| formula | space group | method | remark | energy of mixing ΔE<sub>mix</sub> (reference states: CuGa<sub>2</sub>AsSe<sub>2</sub> and CuGa<sub>2</sub>AsS<sub>2</sub>, both in space group I-4m2) [meV per atom] |
|---|---|---|---|---|
| Cu<sub>2</sub>Ga<sub>4</sub>As<sub>2</sub>Se<sub>3</sub>S | C2 | HSE06 | doubtful: it includes the strain energy of another functional's geometry | 0.683 |